According to GGA-PBEsol, NaAgGaAlO4 in C2 has an enthalpy of formation of -1.9 eV/atom.

At the r2SCAN+D3(BJ) level, SnMo3S2Se6 in P-6m2, no. 187 shows an enthalpy of formation of -0.6 eV/atom.

According to SevenNet-0 (machine-learned potential), LaErCu2Si2 in P-3m1, no. 164 has an enthalpy of formation of -0.7 eV/atom.

At the r2SCAN-L level, Ru3Ge4 in R-3m (remark: doubtful: it includes the strain energy of another functional's geometry) shows an enthalpy of formation of 0.0 eV/atom.

At the HSE level, PdWS2Se2 in C2/m (remark: doubtful: it includes the strain energy of another functional's geometry) shows an enthalpy of formation of -0.3 eV/atom.

At the r²SCAN level, V3Cr3Sb2 in R32, no. 155 (remark: doubtful: a missing or small moment may come from starting with too little spin, or none) shows an enthalpy of formation of 0.0 eV/atom.

At the r²SCAN level, RuPd4PtSi3 in Amm2, no. 38 shows an enthalpy of formation of -0.6 eV/atom.

According to r2SCAN+SOC, La3AsS in P21/m (remark: doubtful: it includes the strain energy of another functional's geometry) has an enthalpy of formation of -1.6 eV/atom.

At the LDA level, ZrNbMn2 in P4/mmm (remark: doubtful: it includes the strain energy of another functional's geometry) shows an enthalpy of formation of -0.1 eV/atom.

According to HSE, Sc5Co4Sb in P4/mmm, no. 123 (in the ferromagnetic phase) (remark: doubtful: it includes the strain energy of another functional's geometry) has an enthalpy of formation of -0.4 eV/atom.

At the PET-OMat-S (machine-learned potential) level, Ti2Ta2CoAl7 in Imm2, no. 44 shows an enthalpy of formation of -0.3 eV/atom.

At the MACE-MPA-0 (machine-learned potential) level, Ag2V2TiSe6 in P-31m shows an enthalpy of formation of -0.6 eV/atom.

According to GGA-PBEsol, HfZr2PdNi3P4 in Pm, no. 6 has an enthalpy of formation of -1.1 eV/atom.

According to TM, CuS (copper(II) sulphide) in P63/mmc, no. 194 has an enthalpy of formation of -0.1 eV/atom. Measurements on CuS (hexagonal, P63/mmc) find a formation enthalpy of -53 kJ/mol.

At the r²SCAN level, Ti4PdPtNi2Si4 in Pm, no. 6 shows an enthalpy of formation of -0.8 eV/atom.

At the rVV10 level, C6H8FNS2 in P41, no. 76 shows an enthalpy of formation of -0.2 eV/atom.

At the LDA level, ordered Cs1.5Rb0.5Se in P-4m2, no. 115 shows an enthalpy of formation of -1.1 eV/atom.

According to r²SCAN, IrGe4 in P3121, no. 152 has an enthalpy of formation of -0.1 eV/atom.

At the LDA level, RbKTiCl6 in I-4, no. 82 (remark: doubtful: it includes the strain energy of another functional's geometry) shows an enthalpy of formation of -2.0 eV/atom.

At the GGA-PBEsol level, Ta2ZrTiSi4 in Pm shows an enthalpy of formation of -0.7 eV/atom.

At the PET-OMat-S (machine-learned potential) level, BeHgZn3Se5 in C2, no. 5 (C2 configuration, 50% heteroatomic pairs) shows an enthalpy of formation of -0.6 eV/atom.

At the rVV10 level, C7H7FO4 in P-1, no. 2 shows an enthalpy of formation of -0.7 eV/atom.

According to SevenNet-0 (machine-learned potential), LaPtPO in P4/nmm (remark: doubtful: it relaxed to a cell whose proportions differ from the given one's by over 8%) has an enthalpy of formation of -1.9 eV/atom.

According to mBEEF, BeZnSi2As4 in C2, no. 5 (remark: doubtful: it includes the strain energy of another functional's geometry) has an enthalpy of formation of -0.3 eV/atom.

At the rev-vdW-DF2 level, Ti2Sn3S5Se5 in Cm shows an enthalpy of formation of -0.7 eV/atom.

At the rev-vdW-DF2 level, PdSnSe4 in P21/c, no. 14 (remark: doubtful: it relaxed to a cell whose proportions differ from the given one's by over 8%) shows an enthalpy of formation of -0.2 eV/atom.

According to MACE-MPA-0 (machine-learned potential), CaTiNb2O8 in I-4m2, no. 119 has an enthalpy of formation of -2.7 eV/atom.

At the LDA level, Y6FeBi2 in P-62m, no. 189 shows an enthalpy of formation of -0.5 eV/atom.

According to r²SCAN, Ge2Mg2S3Te in Cm (remark: doubtful: it includes the strain energy of another functional's geometry) has an enthalpy of formation of -0.7 eV/atom.

At the LDA level, Sc3Pt4Zn2 in C2/m (remark: doubtful: it includes the strain energy of another functional's geometry) shows an enthalpy of formation of -1.0 eV/atom.

According to r²SCAN, Au4SnSb in P4mm has an enthalpy of formation of 0.0 eV/atom.

At the LDA level, LiO2Br in Cmcm, no. 63 (remark: doubtful: it includes the strain energy of another functional's geometry) shows an enthalpy of formation of -1.0 eV/atom.